First-principles data

* Fd-3m LiGa(100) on Fm-3m TaN(100): r²SCAN+rVV10 work of separation W_sep 1.55 J/m2, minimum interfacial distance 1.99 angstrom, CPD 0.694 eV
* orthorhombic Ni2Si (100)/W (110) [Im-3m] interface, coincidence cell 3: r²SCAN+rVV10 work of separation W_sep 4.78 J/m2, minimum interfacial distance 2.31 angstrom, CPD -0.424 eV